Simulation summary

Calculations on MoVSi (molybdenum vanadium silicide) (P4/nmm, tetragonal) with MACE-MPA-0 (machine-learned potential) (remark: doubtful: the cell is unstable against strain in DFT) yield an elastic constant C11 of 184.7 GPa, an elastic constant C12 of 241.0 GPa, an elastic constant C13 of 134.7 GPa, an elastic constant C33 of 423.8 GPa and an elastic constant C44 of 86.57 GPa.
With SevenNet-l3i5 (machine-learned potential), we obtain for Ir₄N (iridium nitride) (Pm-3m, cubic) an elastic constant C11 of 413.9 GPa, an elastic constant C12 of 288.3 GPa and an elastic constant C44 of -26.21 GPa.
Calculations on SrGeP (P4/nmm, tetragonal) with PBEsol (remark: doubtful: the cell is unstable against strain in DFT) yield an elastic constant C11 of 75.03 GPa, an elastic constant C12 of 49.51 GPa, an elastic constant C13 of 8.92 GPa, an elastic constant C33 of 136.6 GPa and an elastic constant C44 of -46.65 GPa.
Calculations on MnFe2Ni3 (P4/mmm) with MEAM (force field) (remark: doubtful: the cell is unstable against strain in DFT) yield an elastic constant C11 of 132.1 GPa, an elastic constant C12 of 202.3 GPa, an elastic constant C13 of 160.2 GPa, an elastic constant C33 of 183.8 GPa and an elastic constant C44 of 97.90 GPa.
Calculations on NiPbO₃ (nickel lead oxide) (R-3, rhombohedral) with MACE-MPA-0 (machine-learned potential) yield an elastic constant C11 of 60.95 GPa, an elastic constant C12 of 22.62 GPa, an elastic constant C13 of 13.45 GPa, an elastic constant C33 of 32.49 GPa, an elastic constant C44 of 0.26 GPa and a highest zone-centre vibration of the computed cell of 524.9 cm⁻¹.
With PBEsol, we obtain for KCu₂VO₄ (potassium copper vanadium oxide) (I-42m, tetragonal) (remark: doubtful: the cell is unstable against strain in DFT) an elastic constant C11 of 32.82 GPa, an elastic constant C12 of 223.7 GPa, an elastic constant C13 of 73.62 GPa, an elastic constant C33 of 89.30 GPa and an elastic constant C44 of 35.63 GPa.
Calculations on the Pd-V compound PdV (Pm-3m, cubic) with vdW-DF2 (remark: doubtful: the cell is unstable against strain in DFT) yield an elastic constant C11 of 105.4 GPa, an elastic constant C12 of 137.1 GPa and an elastic constant C44 of 70.19 GPa.
Calculations on Pt₃Si₂ (platinum silicide) (P-3m1, trigonal) with PET-OMAD-S (machine-learned potential) (remark: doubtful: the cell is unstable against strain in DFT) yield an elastic constant C11 of 132.4 GPa, an elastic constant C12 of 367.5 GPa, an elastic constant C13 of 148.2 GPa, an elastic constant C33 of 203.3 GPa and an elastic constant C44 of -80.38 GPa.
Calculations on ZrTiTa₂Si₂ (zirconium titanium tantalum silicide) (P4mm, tetragonal) with PBEsol (remark: doubtful: the cell is unstable against strain in DFT) yield an elastic constant C11 of 196.5 GPa, an elastic constant C12 of 214.7 GPa, an elastic constant C13 of 82.83 GPa, an elastic constant C33 of 351.7 GPa and an elastic constant C44 of 79.79 GPa.
Calculations on BaSr2Ga4O9 (R32) with MACE-MPA-0+D3(BJ) (machine-learned potential) (remark: doubtful: the cell is unstable against strain in DFT) yield an elastic constant C11 of 142.2 GPa, an elastic constant C12 of 223.4 GPa, an elastic constant C13 of 39.18 GPa, an elastic constant C33 of 313.0 GPa and an elastic constant C44 of -557.0 GPa.
With PET-OMat-S (machine-learned potential), we obtain for the Ta-Pt compound Ta₂Pt (I4/mmm, tetragonal) an elastic constant C11 of 325.4 GPa, an elastic constant C12 of 129.1 GPa, an elastic constant C13 of 159.8 GPa, an elastic constant C33 of 341.8 GPa and an elastic constant C44 of 60.67 GPa.
Calculations on the Pt-Au-Al compound PtAu₂Al (I-4m2, tetragonal) with vdW-DF-C09 (remark: doubtful: the cell is unstable against strain in DFT) yield an elastic constant C11 of 150.1 GPa, an elastic constant C12 of 255.8 GPa, an elastic constant C13 of 162.8 GPa, an elastic constant C33 of 237.0 GPa and an elastic constant C44 of 43.92 GPa.